DFT results

| Compound | Space group | Theory | Result |
|---|---|---|---|
| orthorhombic HfZrO₄ (HZO) | Pmmn, no. 59 | GGA-PBEsol | lowest optical phonon at the zone centre (negative if imaginary) 41.48 cm⁻¹; mean electronic relative permittivity 5.364; long-wavelength refractive index (mean over directions) 2.316 |
| ScB2N3 | P63/mcm | LDA | lowest optical phonon at the zone centre (negative if imaginary) -165.1 cm⁻¹ |